First-principles data

When Cl$_{6}$CrSrTl$_{2}$ in P-1 is calculated with r2SCAN+U+rVV10, the m$_{h}$* (⊥ ab plane) is 1.1 m_0, the effective hole mass 3° away from the [1−10] direction is 19 m_0 and the effective hole mass 3° away from the [110] direction is 33 m_0. When RbZnCl3 in Cmc21 is calculated with r2SCAN+rVV10, the hole effective mass along a is 0.84 m_0, the m$_{h}$* along c is 9.2 m_0 and the m$_{h}$* (∥ b) is 19 m_0.